At the r2SCAN+rVV10 level, the etch step (*O)2SiF2 + CH3F(g) → (*O)SiF3 + *OCH3 (CH3F breaking the Si-O back bond) on α-quartz SiO2(0001) with 9.7 F per nm² (1.44 nm² cell) shows a Si-F distance at the transition state (a bond that the reaction forms) of 1.71 Å, a O-C distance at the transition state (a bond that the reaction forms) of 2.18 Å, a scissile F–C bond length in the transition structure of 2.14 Å, a scissile Si–O bond length in the transition structure of 1.72 Å and a transition-state imaginary frequency ν‡ (lower limit) of 437 1/cm.
At the r2SCAN+rVV10 level, the etch step (*Si)2(*SiCl)Si• + SF4(g) → (*Si)2(*SiCl)SiF + SF3(g) (the dangling bond taking F from SF4) on Si(100)-(2×1), with one Cl on each dimer atom (1.18 nm² cell) shows a Si-F separation at the saddle point (bond formed in the reaction) of 2.17 Å, a F-S separation at the saddle point (bond broken in the reaction) of 1.88 Å and a ν<sub>imag</sub> of the transition state (lower bound) of 195 1/cm.